DFT results

Q: What does optB88-vdW give for SnMo2Se4Te2 in Cm?
A: The calculated band gap is 0.00 eV.

Task: estimate the r2SCAN+rVV10 result for Co2Pt in Cmcm (-2.4% uniaxial strain along [100]).
Answer: net spin moment 1.39 μB per atom